{"compound": "lutetium fluoride (LuF3)", "space_group": "P-3m1, no. 164", "system": "(10-10) facet, 9.9 Å thick layer", "method": "PET-OMat-S (machine-learned potential)", "surface energy σ [J m⁻²]": 0.39}
{"compound": "bismuth telluride (Bi2Te3)", "space_group": "R-3m, no. 166", "method": "HSE06@PBE", "calculated smallest direct gap [eV]": 0.532, "expt.": "smallest direct gap = 0.18 eV"}
{"compound": "Al5GaN6", "space_group": "P31m", "method": "GGA-PBE", "calculated largest gap near EF [eV]": 3.961, "calculated occupied-unoccupied gap [eV]": 3.961}
{"compound": "cubic InAs", "space_group": "F-43m, no. 216", "method": "RPBE", "remark": "doubtful: the k-mesh, or the interpolation on it, may be too coarse", "vL (polycrystal) [km s⁻¹]": 3.701, "aggregate shear-wave velocity VS [km s⁻¹]": 1.934, "Debye temperature from elastic constants [K]": 204.7, "expt.": "longitudinal speed of sound = 4.2 km/s, transverse speed of sound = 2.35 km/s, Debye temperature = 248 K"}
{"compound": "In2PSb", "space_group": "P3m1, no. 156", "method": "LDA", "density of states N(E) averaged over approximately EF ± 0.2 eV [states/eV per atom]": 0.057}
{"compound": "rubidium molybdenum telluride (RbMo3Te3)", "space_group": "P6_3/m, no. 176", "system": "Ba(Rb) center, 1 out of 4", "method": "GGA-PBEsol", "lattice constant a [angstrom]": 9.691, "length of lattice vector c [angstrom]": 4.565, "mean distance between the dopant and its 9 nearest neighbours [angstrom]": 3.620, "relative variation of the volume per atom [%]": -2.834}
{"compound": "Al5P4As", "space_group": "Cm", "system": "neutral P vacancy (site 1 of 2), 30-atom cell", "method": "HSE", "calculated largest gap near EF [eV]": 0.974, "calculated occupied-unoccupied gap [eV]": 0.536, "net spin magnetic moment per cell [μB]": 1, "max. atomic spin moment ms [μB]": 0.062}
{"compound": "Ni-Cu compound NiCu5", "space_group": "C2/m, no. 12", "system": "(100) facet, 12.2 Å thick layer", "method": "GGA-PBE", "calculated band gap [eV]": 0.00}
{"compound": "yttrium aluminum nitride (YAl4N5)", "space_group": "C2/m, no. 12", "system": "(100) facet, 13.0 Å thick layer", "method": "PET-OMat-S (machine-learned potential)", "surface energy σ [J m⁻²]": 2.18}
{"compound": "Ge3Si2C", "space_group": "Cm, no. 8", "system": "(010) facet, 3.6 Å thick layer", "method": "GGA-PBE", "E_vac − E_CBM [eV]": 4.25}
{"compound": "GeSb2Te4", "space_group": "R3m, no. 160", "system": "isolated sheet, 2-layer", "method": "r2SCAN+rVV10", "remark": "doubtful", "VBM depth below vacuum [eV]": 5.40}
{"compound": "TiMoS2Se2", "space_group": "P3m1, no. 156", "system": "neutral Se(S) center (next to 3 Mo), supercell of 24 atoms", "method": "r²SCAN", "density of states N(E) averaged over approximately EF ± 0.4 eV [states/eV per atom]": 0.233}